{"compound": "Hg4BClF3", "space_group": "Pm", "method": "r2SCAN+rVV10", "net spin moment [μB/atom]": 0.00}
{"compound": "PbTl2Ca", "space_group": "P4/mmm", "method": "PBEsol", "net spin moment [μB/atom]": 0.00}
{"compound": "Zr2KTe3", "space_group": "P-6m2", "method": "r2SCAN", "remark": "the magnetic order is undecided", "net spin moment [μB/atom]": 0.09}
{"compound": "V2ZrSrO8", "space_group": "I-4", "method": "r2SCAN", "net spin moment [μB/atom]": 0.00}
{"compound": "cryolite-type AlNa3H6", "method": "r2SCAN+rVV10", "net spin moment [μB/atom]": 0.00}
{"compound": "Pd2YSi", "space_group": "Pnma", "method": "r2SCAN", "net spin moment [μB/atom]": 0.00}
{"compound": "HgAgSBr", "space_group": "Pmma", "method": "r2SCAN+D4", "net spin moment [μB/atom]": 0.00}
{"compound": "GaSbO4", "space_group": "I4_1md", "method": "HSE06", "net spin moment [μB/atom]": 0.00}
{"compound": "RbCsBr6", "space_group": "R-3m", "method": "r2SCAN", "net spin moment [μB/atom]": 0.00}
{"compound": "Ni2Mg2LiSb2", "space_group": "P-4m2", "method": "r2SCAN", "net spin moment [μB/atom]": 0.00}
{"compound": "PtNa2H3", "space_group": "P4_2/mmc", "method": "PBEsol", "net spin moment [μB/atom]": 0.00}
{"compound": "Be2IrLi", "space_group": "Fm-3m", "method": "r2SCAN", "net spin moment [μB/atom]": 0.00}
{"compound": "CaTlF3", "space_group": "Pm-3m", "method": "HSE06", "net spin moment [μB/atom]": 0.00}
{"compound": "As4SeS4", "space_group": "C2/c", "method": "r2SCAN", "net spin moment [μB/atom]": 0.00}
{"compound": "AgTe2", "space_group": "Pa-3", "method": "r2SCAN", "net spin moment [μB/atom]": 0.00}
{"compound": "GeSi9", "space_group": "I-4m2", "method": "HSE06", "net spin moment [μB/atom]": 0.00}